Simulation summary

At the r2SCAN with HSE06 band edges level, a Mg substitutional on Li (Mg_Li) in Li4WO5 (lithium tungsten oxide) [P-1, #2] (Wyck. 1a, frac. coords. 0 0 0) (remark: further charges may be stable) shows an unpaired-spin count for q = +1 of 0.00 and an unpaired-spin count for q = 0 of 1.